Computed values

wurtzite ZnO (#186), oxygen-site nitrogen, x_N = 12.5% by PBEsol (remark: doubtful: the moment doesn't fit the electron count, so bands are partly filled on this k-mesh) -> total spin moment ms of the cell 0.609 μB, max. atomic spin moment ms 0.212 μB